At the DFT (PBE) level, a (110)-oriented MgCuSn surface [F-43m, cubic] (8.8 Å thick layer) shows a surface energy of 0.9 J/m2.

According to DFT (PBE), tetragonal barium tungstate has a lattice constant a of 5.700 Å, a lattice constant c of 12.90 Å, a density of 6.104 g/cm³, a mean distance to the nearest neighbour of 1.966 Å and a shortest distance between two atoms of 1.803 Å. In the lab, it shows a = 5.64, c = 12.689 Å (tetragonal) and a density of 6.4 g/cm³ (tetragonal).